monoclinic Pb2HgS2I2(0 1 0) surface (space group C2/m, no. 12), 4.4 Å film | HSE06 | E_surf 0.11 J/m2
cubic Hf3N4 (space group I-43d), Cr substituting for Hf, 1 in 12 | HSE06 | energy of substitution 4.73 eV